Simulation summary

compound	system	method	remark	oxygen-17 quadrupolar coupling C_Q [MHz]
a-InGaZnO₄ (low density, 5.53 g/cc)	O atom (bonded to 2 In, 1 Ga and 1 Zn; 3.19 Å from the defect) at an O vacancy (charge 0; the missing O was bonded to 1 Ga and 2 Zn; nearest metals Ga at 1.4 Å, Zn at 1.8 Å, Ga at 2.9 Å, Zn at 3.1 Å and Ga at 3.8 Å)	LAK on r²SCAN geometries	such values missed their lab check; a learned potential made the glass; the sign means little, as η is near 1	3.46